First-principles data

- Hf2S2SeTe (Pm): r2SCAN+D3(BJ) theoretical smallest valence-to-conduction band gap at the same k-point 0.401 eV
- SnGeN2 (Ima2): HSE06+D3(BJ) theoretical band gap Eg 1.12 eV